First-principles data

r²SCAN+rVV10 predicts that the reaction OH(surface) + HBr(g) → Br(surface) + H2O(g) on hydroxylated α-Al2O3(0001) at 15.3 bridging OH per 100 Å², after replacing 5.1 OH per 100 Å² by Br (1.37 nm² cell) (remark: not checked against measurements; a rebuilt layer, which a real surface needn't reach) has a mean reaction energy (from zero up to this coverage) of 0.47 eV and a mean reaction energy (from 0.7 per nm² up to this coverage) of 0.49 eV.